Simulation summary

With r²SCAN, we obtain for In-site-doped InP (F-43m) with 3.1×10²⁰ Pb atoms per cm³ (1.56% of that sublattice) (periodically repeated neutral impurity, at the pure host's r2SCAN+rVV10 lattice constants, SOC not included) (remark: not checked against measurements) a calculated average position of the spin-majority impurity-derived gap band with respect to the valence band top of 1.02 eV, a calculated lower edge of the majority-spin in-gap impurity band relative to the VBM of 0.69 eV, a calculated E_top − E_VBM of the majority-spin in-gap impurity band of 1.08 eV, a proportion of majority-spin in-gap impurity band states occupied by electrons of 95 %, a degree of localisation on Pb of the majority-spin impurity band in the gap of 26 % and a weight on the first coordination shell of Pb of the majority-spin impurity band (IB) within the bandgap of 48 %.
Calculations on hexagonal 2H-MoSe₂ (P63/mmc) with Se sites 2.08% occupied by F (6.7×10²⁰ dopants/cm³) (bulk van der Waals crystal, ordered neutral dopants, lattice fixed at undoped-host r2SCAN+rVV10 values, m (Cs) site, without spin-orbit coupling) with TASK on r2SCAN+rVV10 geometries (remark: not checked against measurements; another form is close in energy, and other methods may prefer it) yield a calculated average position of the spin-majority impurity-derived gap band with respect to the valence band top of 0.39 eV, a calculated lower edge of the majority-spin in-gap impurity band relative to the VBM of 0.36 eV, a calculated E_top − E_VBM of the majority-spin in-gap impurity band of 0.41 eV, a proportion of majority-spin in-gap impurity band states occupied by electrons of 100 %, a degree of localisation on F of the majority-spin impurity band in the gap of 5 % and a weight on the first coordination shell of F of the majority-spin impurity band (IB) within the bandgap of 63 %.